{"compound": "Cu3F12K2Pd", "space_group": "No. 5", "method": "r2SCAN+U", "maximum spin moment within an atomic sphere [μ_B]": 0.80}
{"compound": "CuLa2Ru", "space_group": "No. 38", "method": "r2SCAN meta-GGA", "lanthanum 5d occupation number per atom": 2.2, "mean energy of the filled lanthanum 5d states measured from the Fermi level [eV]": -1.97, "lanthanum 4f occupation number per atom": 0.2, "mean energy of the filled lanthanum 4f states measured from the Fermi level [eV]": -1.49, "ruthenium 4d occupation number per atom": 7.5, "mean energy of the filled ruthenium 4d states measured from the Fermi level [eV]": -1.60}
{"compound": "YCu2Zn4", "space_group": "I4/mmm", "method": "r2SCAN meta-GGA", "volume-normalized absorption cross section of a small nanosphere in water (400–700 nm) [μm²/μm³]": 15, "volume-normalized absorption cross section of a small nanosphere in water (700–1350 nm) [μm²/μm³]": 5.4}
{"compound": "B6Co2Sc", "space_group": "No. 71", "method": "r2SCAN meta-GGA", "colour parameter L*": 74, "a* value": 4, "CIELAB b* (+ yellow, − blue)": 3, "colour coordinate C* (CIELAB)": 5}
{"compound": "F7IrPb", "space_group": "No. 2", "method": "r2SCAN+rVV10", "magnetic moment [Bohr magnetons per atom]": 0.00}
{"compound": "Nb2Ru3Si2", "space_group": "R3m", "method": "r2SCAN meta-GGA", "shear modulus of elasticity [GPa]": 103, "Young's modulus [GPa]": 270, "Poisson's coefficient ν": 0.31, "D_calc [g cm⁻³]": 8.44, "hydrostatic bulk modulus [GPa]": 237, "A_U": 0.04}
{"compound": "Bi2Cs2KTl", "space_group": "No. 72", "method": "r2SCAN+rVV10", "size of the K NMR quadrupolar coupling C_Q [MHz]": 2.64, "highest nuclear quadrupole resonance frequency of potassium [MHz]": 1.36, "V_zz at the Tl nucleus [×10²¹ V/m²]": 2.97, "EFG asymmetry (Tl)": 0.62, "V_zz at the Bi nucleus [×10²¹ V/m²]": -74.7, "EFG asymmetry (Bi)": 0.12}
{"compound": "Na3Pu3Se8Sn", "space_group": "No. 166", "method": "r2SCAN+rVV10", "ΔE_f [eV per atom]": -1.48}
{"compound": "F2H8N2O6P2", "space_group": "No. 15", "method": "r2SCAN+rVV10", "oxygen 2p occupation number per atom": 5.0, "mean energy of the filled oxygen 2p states measured from the valence band edge [eV]": -2.28, "fluorine 2p occupation number per atom": 5.5, "mean energy of the filled fluorine 2p states measured from the valence band edge [eV]": -4.61}
{"compound": "Br5CsMgMn", "space_group": "No. 15", "method": "r2SCAN+U+rVV10", "hole effective mass at 2° from the a* axis [m_0]": 4.7, "effective hole mass along a direction tilted 2° from the c axis [m_0]": 11, "hole effective mass along b [m_0]": 44}
{"compound": "Au3MnZn4", "space_group": "No. 139", "method": "r2SCAN meta-GGA", "D(E_F) with spin-orbit interaction [per eV per atom]": 0.23}
{"compound": "Br6CsNa2Sb", "space_group": "No. 146", "method": "r2SCAN+rVV10", "conduction-band density-of-states effective mass [m_0]": 16, "N_c at 300 K [cm^-3]": 1.6e+21, "splitting between the lowest and second-lowest conduction bands [eV]": 0.05, "hole effective mass [m_0]": 10, "hole density-of-states effective mass [m_0]": 15, "valence band effective density of states N_v at 300 K [cm^-3]": 1.4e+21}
{"compound": "C10H16CuIN4S2", "space_group": "No. 15", "method": "r2SCAN+rVV10", "ΔE_f [eV per atom]": -0.10}
{"compound": "Cu2AuZn", "space_group": "P4/mmm", "method": "r2SCAN meta-GGA", "average Bader volume per Cu atom [Å^3]": 11.8, "average Bader volume per Au atom [Å^3]": 18.9, "average Bader volume per Zn atom [Å^3]": 11.6}
{"compound": "BaSi2Y", "space_group": "No. 63", "method": "r2SCAN meta-GGA", "V_zz at the Si nucleus [×10²¹ V/m²]": 2.34, "EFG asymmetry (Si)": 0.66}
{"compound": "Br2Ca2CuO2", "space_group": "No. 139", "method": "r2SCAN+U+rVV10", "ΔE_f [eV per atom]": -2.21}
{"compound": "Cl6InSnY", "space_group": "No. 149", "method": "r2SCAN+rVV10", "ΔE_f [eV per atom]": -1.79}
{"compound": "cubic ClCsO4", "method": "r2SCAN meta-GGA", "cesium 5p occupation number per atom": 6.0, "mean energy of the filled cesium 5p states measured from the valence band edge [eV]": -5.43, "chlorine 3p occupation number per atom": 1.4, "mean energy of the filled chlorine 3p states measured from the valence band edge [eV]": -6.96, "oxygen 2p occupation number per atom": 4.7, "mean energy of the filled oxygen 2p states measured from the valence band edge [eV]": -2.49}
{"compound": "Y3Pt7Ag2", "space_group": "R-3m", "method": "r2SCAN meta-GGA", "D(E_F) with spin-orbit interaction [per eV per atom]": 0.62}
{"compound": "C5H5NO3SZn", "space_group": "No. 14", "method": "r2SCAN+rVV10", "energy separation ΔE to the next valence band [eV]": 0.00}
{"compound": "Cr2HfNa2S6", "space_group": "No. 12", "method": "r2SCAN meta-GGA", "conduction-band density-of-states effective mass [m_0]": 6.0, "N_c at 300 K [cm^-3]": 3.7e+20, "separation between the lowest conduction band and the next one of the same spin [eV]": 0.00, "hole effective mass [m_0]": 1.4, "hole density-of-states effective mass [m_0]": 5.3, "valence band effective density of states N_v at 300 K [cm^-3]": 3.1e+20}
{"compound": "Cu14Se10Tl5", "space_group": "No. 12", "method": "r2SCAN meta-GGA", "Bader partial charge averaged over Tl sites [e]": 0.57, "Bader partial charge averaged over Cu sites [e]": 0.33, "Bader partial charge averaged over Se sites [e]": -0.74}
{"compound": "EuO3Ti", "space_group": "No. 140", "method": "r2SCAN+U", "mean combined spin moment of each Eu atom and the polarization it induces [μ_B]": 6.99}
{"compound": "KAl2(PO4)2F·4H2O", "space_group": "No. 32", "method": "r2SCAN with spin–orbit coupling", "r2SCAN E_g w/ SOC [eV]": 5.88}